formula	symmetry	system	method	remark	result
ordered In0.125Al0.875N	Cm	Ag-for-In substitution (AgIn), chemically ordered alloy	DD-RSH-CAM	less sure for a partly filled d or f shell	transition level ε(+/0) measured from the VBM 1.67 eV; transition level ε(+/0) measured down from the CBM 3.56 eV; transition level ε(0/−) measured from the VBM 2.26 eV; transition level ε(0/−) measured down from the CBM 2.97 eV; transition level ε(−/2−) measured from the VBM 2.89 eV; transition level ε(−/2−) measured down from the CBM 2.34 eV
MgO	Fm-3m	vacancy of Mg next to interstitial H, in its lowest form at each charge	HSE	not checked against measurements	transition level ε(+/0) measured from the VBM 0.24 eV; pressure coefficient of the (+1/0) charge transition level with respect to the valence band edge -5 meV/GPa; pressure coefficient of EC − ε(+1/0) 70 meV/GPa
ferroelectric orthorhombic zirconia	-	Cl-for-O substitution (ClO), 4a site, nearest neighbours 3 Zr + 1 O, d_avg = 2.23 Å	r2SCAN with HSE06 band edges + a polaron self-interaction correction	a charge may not be stable; the host's gap may be too narrow; the carriers probably lie mostly on the host's atoms; this method missed its lab check	transition level ε(+/0) measured from the VBM 4.75 eV; transition level ε(+/0) measured down from the CBM 0.75 eV
diamond cubic Si	Fd-3m	Ga on Si's site next to interstitial C, net spin 1 μB at charge 0 and 0 μB at charge -1, in a metastable form at charge -1	r²SCAN	this method missed its lab check	transition level ε(0/−) measured from the VBM 0.77 eV; transition level ε(0/−) measured down from the CBM 0.01 eV
zinc-blende GeSi	F-43m	Na on Si's site	G0W0@r2SCAN + r2SCAN relaxation energies	not converged with the cell's size; not checked against measurements	transition level ε(0/2−) measured from the VBM 0.90 eV
ordered Hf0.5Zr0.5O2	Pc	Mn-for-Hf substitution (MnHf), total spin moment of 2 μB in the +1 charge state and 3 μB in the 0 charge state	DD-r2SCAN	the spin is unsure; may be a broken-symmetry spin state	transition level ε(+/0) measured from the VBM 1.28 eV; transition level ε(+/0) measured down from the CBM 5.05 eV
interstitial oxygen in amorphous indium gallium zinc oxide (In:Ga:Zn = 1:3:6)	-	mean across sites	HSE	a learned potential made the glass; not checked against measurements, and a related check on crystals missed	transition level ε(0/2−) measured from the VBM 1.45 eV
alpha-quartz GeO2	P3121	Al on Ge's site, in its lowest form at each charge	HSEsol	not checked against measurements	transition level ε(0/−) measured from the VBM 1.43 eV; pressure coefficient of the (0/-1) charge transition level with respect to the valence band edge 8 meV/GPa; pressure coefficient of EC − ε(0/-1) 36 meV/GPa
cristobalite-like germanium diselenide	I-42d	H-for-Se substitution (HSe)	HSE	a charge may not be stable; the host's gap may be too narrow; this method missed its lab check	transition level ε(+/0) measured from the VBM 0.96 eV; transition level ε(+/0) measured down from the CBM 1.51 eV; transition level ε(0/−) measured from the VBM 1.00 eV; transition level ε(0/−) measured down from the CBM 1.47 eV
β-silicon nitride	P63/m	Ti in an interstitial position (Ti_i)	r2SCAN with HSE06 band edges	a lower state may be missing; less sure for a partly filled d or f shell; the host's gap may be too narrow	transition level ε(2+/+) measured from the VBM 2.69 eV; transition level ε(2+/+) measured down from the CBM 3.08 eV; transition level ε(+/0) measured from the VBM 4.94 eV; transition level ε(+/0) measured down from the CBM 0.82 eV; transition level ε(0/−) measured from the VBM 5.32 eV; transition level ε(0/−) measured down from the CBM 0.45 eV
extra copper atom in organosilicate glass (SiCOH) with one methyl group per three Si	-	average of the lowest-energy sites of the cells	r2SCAN+rVV10 on r2SCAN geometries	not checked against measurements; the glass is a bond-switching model	transition level ε(+/−) measured from the VBM 4.22 eV
Se-substitutional Bi in freestanding ML InSe	-	-	r2SCAN+rVV10 + spin-orbit coupling	such values missed their lab check	transition level ε(+/0) measured from the VBM -0.06 eV; transition level ε(+/0) measured down from the CBM 2.11 eV; ε(+1/0) vs. vacuum -6.30 eV; transition level ε(0/−) measured from the VBM 0.95 eV; transition level ε(0/−) measured down from the CBM 1.10 eV; ε(0/-1) vs. vacuum -5.29 eV
3R-molybdenum disulfide	R3m	P in an interstitial position (P_i)	DD-RSH-CAM	a lower state may be missing; this method missed its lab check	transition level ε(0/−) measured from the VBM 0.12 eV; transition level ε(0/−) measured down from the CBM 1.26 eV
potassium adatom on free-standing monolayer hexagonal BN	-	-	r2SCAN+rVV10	such values missed their lab check	transition level ε(+/0) measured from the VBM 2.81 eV; ε(+1/0) vs. vacuum -3.23 eV
Cl on S's site in free-standing monolayer 2H-WS2	-	-	dielectric-dependent range-separated hybrid r2SCAN	such values missed their lab check	transition level ε(+/0) measured from the VBM 1.79 eV; transition level ε(+/0) measured down from the CBM 1.13 eV; ε(+1/0) vs. vacuum -4.64 eV; transition level ε(0/−) measured from the VBM 2.70 eV; transition level ε(0/−) measured down from the CBM 0.23 eV; ε(0/-1) vs. vacuum -3.74 eV
interstitial O in loosely packed, low-density amorphous InGaZnO4 (5.53 g/cm³)	-	site relaxing to an O–O peroxide dimer in the 0 charge state, with neighbors Ga at 1.99 Å and Zn at 2.10 and 2.43 Å on one end, Zn at 1.98 and 2.01 Å on the other	HSE	a learned potential made the glass; not checked against measurements, and a related check on crystals missed; one site in one model	transition level ε(0/2−) measured from the VBM 1.42 eV